* amorphous In-Ga-Zn oxide (In:Ga:Zn = 2:3:1), In atom (neighbours O at 2.12, 2.12, 2.18, 2.19, 2.22 and 2.23 Å; nearest metal Ga at 3.14 Å; 2.6 Å from the defect) at interstitial H (charge +1; as a hydroxyl; nearest metals Ga at 2.5 Å, In at 2.6 Å, In at 2.8 Å, In at 2.8 Å and In at 3.1 Å): r2SCAN ΔSCF (remark: not checked against measurements; a learned potential made the glass; without the cell's charged background, about 0.2 eV higher per unit of positive charge) In 3d core-level binding energy shift relative to the In average in the defect-free film 0.12 eV
* the reactant complex of the gas-phase protolysis Ir(OH)3F3 + H2O → Ir(OH)4F2 + HF, quartet: PBE0-D3(BJ)//ωB97X-D3(BJ) (remark: not checked against measurements; strong spin-orbit coupling is left out) enthalpy minus the summed enthalpies of the isolated reactants, all at 298 K -46.8 kJ mol⁻¹
* InGaZnO4 [P2/m], W on In's site next to a vacancy of Ga, Ga and Zn ordered in rows, charge -1, spin 1/2, on the In site with 6 O at a mean 2.19 Å, about C1 symmetry, nucleus: Zn with 4 O at 1.96 to 2.01 Å, 3.62 Å from the atom with the most spin: DD-PBE0 on HSE06 geometries (remark: sensitive to the k-mesh; the isotropic part lacks core polarization) isotropic hyperfine coupling constant of ⁶⁷Zn 5.15 MHz, axial component (A∥ − A<sub>iso</sub>)/2 of the ⁶⁷Zn hyperfine tensor 0.28 MHz
* freestanding (0001)-oriented α-Al<sub>2</sub>O<sub>3</sub> (corundum structure, R-3c) film 7 cation layers thick, indexed on a 4.8 × 4.8 × 13.0 Å cell, 2×2 cell, bare, doped with 2 N for O and 1 O vacancy per 78 Å² cell, dopants in the middle layers: r2SCAN+rVV10 (remark: not checked against measurements) dissolution energy of N from NH<sub>3</sub> with formation of H<sub>2</sub>O 4.861 eV per N, magnitude of the change in the vacuum-level step ΔE<sub>vac</sub> due to doping 0.01 eV